* Sn4Ge5Si5 (P1): r²SCAN density of states within about 0.4 eV of the Fermi level 0.024 states/eV per atom
* NbWS3Te (P3m1, No. 156), tungsten-site tantalum (Ta_W), site fraction 1/4: vdW-DF-cx (remark: doubtful) density of states within about 0.4 eV of the Fermi level 0.578 states/eV per atom
* Hf2ZrTi2N5 (Imm2), C substituting for N (site 4 of 5), 10% C: r²SCAN density of states within about 0.4 eV of the Fermi level 0.347 states/eV per atom
* TiAl3 (C2/m, No. 12), titanium-site tantalum (Ta_Ti), site fraction 1/8: GGA-PBE density of states within about 0.4 eV of the Fermi level 0.363 states/eV per atom
* ullmannite-type PdSbTe: r²SCAN density of states within about 0.4 eV of the Fermi level 0.430 states/eV per atom
* TaW2MoSe8 (Pmm2, No. 25), selenium-site bismuth (Bi_Se) (next to 1 Mo and 2 W), site fraction 1/16: GGA-PBE (remark: doubtful) density of states within about 0.4 eV of the Fermi level 0.395 states/eV per atom
* Co2Ni3Si10 (Immm): r²SCAN density of states within about 0.4 eV of the Fermi level 0.145 states/eV per atom
* NbSnS3Se (P3m1, No. 156), neutral selenium monovacancy (V_Se), 24-atom host supercell: PBE+D3(BJ) density of states within about 0.4 eV of the Fermi level 0.279 states/eV per atom
* MnCo4Ni3 (P-4m2, No. 115): vdW-DF-C09 density of states within about 0.4 eV of the Fermi level 1.182 states/eV per atom, spin polarisation near the Fermi level -23.39 %, largest spin moment on one atom 2.803 μB
* W3Mo2N5 (Cm, No. 8), tungsten-site tantalum (Ta_W) (site 3 of 3), doped with 16.7% tantalum: GGA-PBEsol (remark: doubtful: the cells may differ in a second way, such as a distortion that only some of them made, so their differences needn't come from the stated change) density of states within about 0.4 eV of the Fermi level 0.489 states/eV per atom
* tetragonal FeTe (P4/nmm), neutral Fe vacancy, 32-atom cell: rVV10 density of states within about 0.4 eV of the Fermi level 0.759 states/eV per atom, spin polarisation near the Fermi level 6.19 %, largest spin moment on one atom 2.175 μB
* SrPbGe2O6 (P4/mmm, No. 123), neutral oxygen monovacancy (V_O) (site 1 of 2), 30-atom host supercell: GGA-PBEsol (remark: doubtful: the average over energy may be far from the value at the Fermi level itself, and can even change the other way) density of states within about 0.4 eV of the Fermi level 0.006 states/eV per atom
* Ag5AuInSn (I212121, No. 24): LDA (remark: doubtful) density of states within about 0.4 eV of the Fermi level 0.312 states/eV per atom
* WGeSi (Cm, No. 8): GGA-PBE density of states within about 0.4 eV of the Fermi level 0.211 states/eV per atom
* HfTi4N5 (R-3m, No. 166): GGA-PBE density of states within about 0.4 eV of the Fermi level 0.394 states/eV per atom
* TaC (P63mc, No. 186), neutral carbon self-interstitial (C_i), 36-atom host supercell: GGA-PBE density of states within about 0.4 eV of the Fermi level 0.383 states/eV per atom